Simulation summary

- interstitial C at the asymmetric 52.2° grain boundary (3 -4 0)/(2 -11 10) (Σ75) in fcc Ir, site ranked 82 of 160 from the most stable by a learned potential, 0.9 solute atoms per nm²: r2SCAN meta-GGA d_min(C-Ir) 1.91 Å, QTAIM (Bader) atomic charge of the C solute -0.49 e, Voronoi volume of the C solute 11.7 Å3